First-principles data

Calculations on an O atom (neighbours Zn at 1.95 Å (which has 4 O), Zn at 2.11 Å (4 O), In at 2.11 Å (6 O), In at 2.13 Å (5 O); 2.34 Å from the defect) at interstitial H (charge -1; as H on metal; nearest metals Zn at 1.6 Å, Zn at 1.7 Å, Zn at 2.9 Å, Zn at 3.1 Å and In at 3.3 Å) in low-density a-InGaZnO₄ (ρ = 5.53 g/cm³) with r2SCAN (remark: such values missed their lab check; a learned potential made the glass; usually not the lowest form at this charge; the sign means little, as η is near 1) yield a C_Q(¹⁷O) of -1.78 MHz and an electric-field-gradient (EFG) asymmetry η of 0.89.